With r²SCAN, we obtain for CuGaAl (P4/nmm, #129) a formation enthalpy of -0.16 eV per atom.
With r²SCAN, we obtain for Mo2WPt6Cu2Ni (Amm2, #38) a formation enthalpy of -0.26 eV per atom.
Calculations on Y3AgCu2 (P4/mmm, #123) with MACE-MPA-0 (machine-learned potential) yield a formation enthalpy of -0.28 eV per atom.
Calculations on CsK4H5 (C2/m) with GAM (remark: doubtful: it includes the strain energy of another functional's geometry) yield a formation enthalpy of -0.09 eV per atom.
With GGA-PBEsol, we obtain for Na2MoCl6 (P-31m, #162) a formation enthalpy of -1.30 eV per atom. As measured, Na2MoCl6 (phase not stated) has a formation enthalpy of -1376 kJ/mol (single crystal, 298 K).
With HSE, we obtain for Ti3Ta4NbC4 (P3m1) a formation enthalpy of -0.76 eV per atom.
With PBEsol+D3(BJ), we obtain for Ba2CdSb2 (Ibam, #72) (remark: doubtful: it includes the strain energy of another functional's geometry) a formation enthalpy of -0.83 eV per atom.
Calculations on Be4Sn4P4Bi3Sb (P1) with HSE yield a formation enthalpy of -0.06 eV per atom.
Calculations on KSrBr3 (Cmcm) with r²SCAN yield a formation enthalpy of -2.36 eV per atom.
Calculations on Cu2MgZnP4O14 (C2, #5) with MACE-MPA-0 (machine-learned potential) yield a formation enthalpy of -2.08 eV per atom.
With MACE-MPA-0 (machine-learned potential), we obtain for YGe3 (Cmcm, #63) a formation enthalpy of -0.47 eV per atom.
With HSE, we obtain for V3Ga2C (P4132, #213) (remark: doubtful: it includes the strain energy of another functional's geometry) a formation enthalpy of -0.52 eV per atom.
With r²SCAN, we obtain for ordered Ga0.2Al0.8N (I4/m, #87) a formation enthalpy of -1.19 eV per atom.
Calculations on Ni5PdC2 (C2, #5) with PET-OMat-S (machine-learned potential) yield a formation enthalpy of 0.08 eV per atom.
Calculations on Co3Al4 (R-3m, #166) with WC (remark: doubtful: it includes the strain energy of another functional's geometry) yield a formation enthalpy of -0.50 eV per atom.
With mBEEF, we obtain for Ti4C3Bi (R-3m, #166) (remark: doubtful: it includes the strain energy of another functional's geometry) a formation enthalpy of -0.76 eV per atom.